Within r²SCAN, Mg5AuIn [P4/mmm, tetragonal] is found to have a field gradient Vzz (In) of -5.29 ×10²¹ V/m², a field gradient's asymmetry (In) of 0.00, a quadrupole coupling size (In) of 98.8 MHz and a highest NQR line (In) of 16.5 MHz.

Within r2SCAN+rVV10, Rb3Sc2Br9 [P63/mmc, hexagonal] is found to have a field gradient Vzz (Sc) of 0.59 ×10²¹ V/m², a field gradient's asymmetry (Sc) of 0.00, a quadrupole coupling size (Sc) of 3.11 MHz and a highest NQR line (Sc) of 0.667 MHz.

Ni5Cu2Al [I4/mmm, tetragonal] was studied in r²SCAN, where its field gradient Vzz (Cu) equals -0.02 ×10²¹ V/m², its field gradient Vzz (Al) equals -0.47 ×10²¹ V/m², its field gradient's asymmetry (Al) equals 0.00, its quadrupole coupling size (Al) equals 1.66 MHz and its highest NQR line (Al) equals 0.498 MHz.

Within r²SCAN, MgUB2O7 [Pbcm, orthorhombic] is found to have a field gradient Vzz (Mg) of 1.81 ×10²¹ V/m², a field gradient's asymmetry (Mg) of 0.32, a quadrupole coupling size (Mg) of 8.70 MHz, a highest NQR line (Mg) of 2.56 MHz, a field gradient Vzz (U) of -87.2 ×10²¹ V/m² and a field gradient's asymmetry (U) of 0.94.

Within r²SCAN, Co13Ni2 [P-1, triclinic] is found to have a field gradient Vzz (Ni) of 0.46 ×10²¹ V/m², a field gradient's asymmetry (Ni) of 0.65, a quadrupole coupling size (Ni) of 1.82 MHz and a highest NQR line (Ni) of 0.973 MHz.

HoCoC2 [Amm2] was studied in r²SCAN, where its field gradient Vzz (Co) equals 8.51 ×10²¹ V/m², its field gradient's asymmetry (Co) equals 0.23, its quadrupole coupling size (Co) equals 86.4 MHz, its highest NQR line (Co) equals 18.4 MHz, its field gradient Vzz (C) equals -2.71 ×10²¹ V/m² and its field gradient's asymmetry (C) equals 0.94.

Sn3As2P [I4/mmm, tetragonal] was studied in r²SCAN, where its field gradient Vzz (As) equals -0.23 ×10²¹ V/m², its field gradient's asymmetry (As) equals 0.00, its quadrupole coupling size (As) equals 1.73 MHz, its highest NQR line (As) equals 0.866 MHz, its field gradient Vzz (P) equals 0.46 ×10²¹ V/m² and its field gradient's asymmetry (P) equals 0.00.

TlInS2-III [P63/mmc] was studied in r²SCAN, where its field gradient Vzz (Tl) equals -10.1 ×10²¹ V/m², its field gradient's asymmetry (Tl) equals 0.00, its field gradient Vzz (In) equals 1.84 ×10²¹ V/m², its field gradient's asymmetry (In) equals 0.00, its quadrupole coupling size (In) equals 34.4 MHz and its highest NQR line (In) equals 5.74 MHz.

Within r²SCAN, YNiRh2 [R-3m, rhombohedral] is found to have a field gradient Vzz (Rh) of -4.68 ×10²¹ V/m² and a field gradient's asymmetry (Rh) of 0.18.

Within r2SCAN+rVV10, Y6SnSb2Te3 [C2/m, monoclinic] is found to have a field gradient Vzz (Sn) of 1.04 ×10²¹ V/m², a field gradient's asymmetry (Sn) of 0.48, a field gradient Vzz (Sb) of 1.64 ×10²¹ V/m², a field gradient's asymmetry (Sb) of 0.30, a quadrupole coupling size (Sb) of 21.6 MHz and a highest NQR line (Sb) of 6.37 MHz.

Within r2SCAN+U, Rb2CuCl2F2 [I4/mmm] is found to have a field gradient Vzz (Rb) of 3.70 ×10²¹ V/m², a field gradient's asymmetry (Rb) of 0.00, a quadrupole coupling size (Rb) of 11.9 MHz, a highest NQR line (Rb) of 5.97 MHz, a field gradient Vzz (Cu) of 23.3 ×10²¹ V/m² and a field gradient's asymmetry (Cu) of 0.00.

RbAgMnSe2 [Cmme, orthorhombic] was studied in r2SCAN+rVV10, where its field gradient Vzz (Rb) equals 1.19 ×10²¹ V/m², its field gradient's asymmetry (Rb) equals 0.01, its quadrupole coupling size (Rb) equals 3.84 MHz, its highest NQR line (Rb) equals 1.92 MHz, its field gradient Vzz (Ag) equals -19.2 ×10²¹ V/m² and its field gradient's asymmetry (Ag) equals 0.38.

ZnIn3Sn [P21/c, monoclinic] was studied in r²SCAN, where its field gradient Vzz (Zn) equals -2.52 ×10²¹ V/m², its field gradient's asymmetry (Zn) equals 0.09, its quadrupole coupling size (Zn) equals 7.42 MHz, its highest NQR line (Zn) equals 2.22 MHz, its field gradient Vzz (Sn) equals -6.60 ×10²¹ V/m² and its field gradient's asymmetry (Sn) equals 0.10.

Within r2SCAN+rVV10, Ba2Ag3ZnBi4 [P-4m2, tetragonal] is found to have a field gradient Vzz (Ba) of 2.31 ×10²¹ V/m², a field gradient's asymmetry (Ba) of 0.57, a quadrupole coupling size (Ba) of 13.2 MHz, a highest NQR line (Ba) of 6.93 MHz, a field gradient Vzz (Zn) of -0.92 ×10²¹ V/m² and a field gradient's asymmetry (Zn) of 0.00.

Within r2SCAN+rVV10, SbTeI [C2/m] is found to have a field gradient Vzz (I) of -20.6 ×10²¹ V/m², a field gradient's asymmetry (I) of 0.67, a quadrupole coupling size (I) of 343 MHz and a highest NQR line (I) of 95.8 MHz.

La2Pd2Pt4Si [I4/mmm, tetragonal] was studied in r²SCAN, where its field gradient Vzz (La) equals -5.05 ×10²¹ V/m², its field gradient's asymmetry (La) equals 0.00, its quadrupole coupling size (La) equals 25.2 MHz, its highest NQR line (La) equals 5.39 MHz, its field gradient Vzz (Pd) equals -6.69 ×10²¹ V/m² and its field gradient's asymmetry (Pd) equals 0.00.

CaEr2S4 [Pnma, orthorhombic] was studied in r²SCAN, where its field gradient Vzz (Ca) equals -0.71 ×10²¹ V/m², its field gradient's asymmetry (Ca) equals 0.77, its quadrupole coupling size (Ca) equals 0.699 MHz and its highest NQR line (Ca) equals 0.140 MHz.

Within r2SCAN+rVV10, K6CdTe4 [P63mc, hexagonal] is found to have a field gradient Vzz (Cd) of 0.44 ×10²¹ V/m² and a field gradient's asymmetry (Cd) of 0.00.

ZrPd5Si [P4/mmm, tetragonal] was studied in r²SCAN, where its field gradient Vzz (Zr) equals 0.38 ×10²¹ V/m², its field gradient's asymmetry (Zr) equals 0.00, its quadrupole coupling size (Zr) equals 1.61 MHz, its highest NQR line (Zr) equals 0.483 MHz, its field gradient Vzz (Si) equals 0.74 ×10²¹ V/m² and its field gradient's asymmetry (Si) equals 0.00.

V3Rh3Pd2 [Pmmm, orthorhombic] was studied in r²SCAN, where its field gradient Vzz (Pd) equals -2.92 ×10²¹ V/m², its field gradient's asymmetry (Pd) equals 0.84, its quadrupole coupling size (Pd) equals 46.6 MHz and its highest NQR line (Pd) equals 12.6 MHz.

Fe2(SeO4)3 [R-3] was studied in r2SCAN+U, where its field gradient Vzz (Se) equals 2.36 ×10²¹ V/m² and its field gradient's asymmetry (Se) equals 0.90.

Within r2SCAN+rVV10, RbPbInTe3 [Cmcm, orthorhombic] is found to have a field gradient Vzz (Rb) of 0.81 ×10²¹ V/m², a field gradient's asymmetry (Rb) of 0.67, a quadrupole coupling size (Rb) of 2.63 MHz, a highest NQR line (Rb) of 1.41 MHz, a field gradient Vzz (Pb) of 11.0 ×10²¹ V/m² and a field gradient's asymmetry (Pb) of 0.12.

Within r2SCAN+rVV10, AuSe2O5 [C2/c, monoclinic] is found to have a field gradient Vzz (Se) of -38.0 ×10²¹ V/m² and a field gradient's asymmetry (Se) of 0.53.

Within r2SCAN+rVV10, Al2SbP [I-42d, tetragonal] is found to have a field gradient Vzz (Al) of -0.62 ×10²¹ V/m², a field gradient's asymmetry (Al) of 0.46, a quadrupole coupling size (Al) of 2.19 MHz, a highest NQR line (Al) of 0.631 MHz, a field gradient Vzz (Sb) of -1.63 ×10²¹ V/m² and a field gradient's asymmetry (Sb) of 0.00.

Within r2SCAN+rVV10, SrCaCo [C2/m, monoclinic] is found to have a field gradient Vzz (Sr) of -4.52 ×10²¹ V/m², a field gradient's asymmetry (Sr) of 0.52, a quadrupole coupling size (Sr) of 33.3 MHz, a highest NQR line (Sr) of 5.43 MHz, a field gradient Vzz (Ca) of -1.98 ×10²¹ V/m² and a field gradient's asymmetry (Ca) of 0.98.

Within r²SCAN, NaCu3TiSe4 [P-43m] is found to have a field gradient Vzz (Na) of 0.00 ×10²¹ V/m², a field gradient Vzz (Cu) of -1.17 ×10²¹ V/m², a field gradient's asymmetry (Cu) of 0.00, a quadrupole coupling size (Cu) of 6.20 MHz, a highest NQR line (Cu) of 3.10 MHz and a field gradient Vzz (Ti) of 0.00 ×10²¹ V/m².

Ni3Zn4 [P63/m, hexagonal] was studied in r²SCAN, where its field gradient Vzz (Ni) equals 0.61 ×10²¹ V/m², its field gradient's asymmetry (Ni) equals 0.46, its quadrupole coupling size (Ni) equals 2.39 MHz and its highest NQR line (Ni) equals 1.24 MHz.

Within r²SCAN, TlAg(CO3)2 [R-3] is found to have a field gradient Vzz (Tl) of 0.52 ×10²¹ V/m², a field gradient's asymmetry (Tl) of 0.00, a field gradient Vzz (Ag) of -3.89 ×10²¹ V/m², a field gradient's asymmetry (Ag) of 0.00, a field gradient Vzz (C) of 2.77 ×10²¹ V/m² and a field gradient's asymmetry (C) of 0.00.

Li4V2OF7 [Cm, monoclinic] was studied in r2SCAN+U, where its field gradient Vzz (V) equals -3.24 ×10²¹ V/m², its field gradient's asymmetry (V) equals 0.88, its quadrupole coupling size (V) equals 4.07 MHz, its highest NQR line (V) equals 0.800 MHz, its field gradient Vzz (O) equals 3.34 ×10²¹ V/m² and its field gradient's asymmetry (O) equals 0.90.

Ca2PtZn4Ge3 [P-4m2] was studied in r²SCAN, where its field gradient Vzz (Ca) equals -1.16 ×10²¹ V/m², its field gradient's asymmetry (Ca) equals 0.25, its quadrupole coupling size (Ca) equals 1.14 MHz and its highest NQR line (Ca) equals 0.243 MHz.

CaAgZn2Ga2 [P-3m1, trigonal] was studied in r²SCAN, where its field gradient Vzz (Zn) equals 2.68 ×10²¹ V/m², its field gradient's asymmetry (Zn) equals 0.00, its quadrupole coupling size (Zn) equals 7.89 MHz, its highest NQR line (Zn) equals 2.37 MHz, its field gradient Vzz (Ga) equals 4.98 ×10²¹ V/m² and its field gradient's asymmetry (Ga) equals 0.00.

SrRhGeSi2 [I4mm] was studied in r²SCAN, where its field gradient Vzz (Ge) equals -7.33 ×10²¹ V/m², its field gradient's asymmetry (Ge) equals 0.00, its quadrupole coupling size (Ge) equals 34.8 MHz, its highest NQR line (Ge) equals 5.79 MHz, its field gradient Vzz (Si) equals 6.01 ×10²¹ V/m² and its field gradient's asymmetry (Si) equals 0.04.